r2SCAN run on Rh-Ni compound Rh7Ni2 (P-31m), Co_Ni defect, 1 out of 6 finished: density of states within about 0.4 eV of the Fermi energy = 1.294 states/eV per atom, spin polarization near the Fermi level = -1.25 %, total spin magnetic moment of the cell = 14.88 Bohr magnetons, maximum local spin moment = 2.252 Bohr magnetons
LDA run on Co-Cu compound Co7Cu (Imm2), (100) slab, 4.9 Å slab finished: density of states within about 0.2 eV of the Fermi energy = 1.367 states/eV per atom, spin polarization near the Fermi level = -74.42 %, maximum local spin moment = 1.868 Bohr magnetons
MS-B86bl run on K2ThAu2Te4 (C2/m) finished: CBM effective mass = 0.60 m_e
r2SCAN run on Ga4InNAs4 (R3m) finished: volume = 21.2 A^3/atom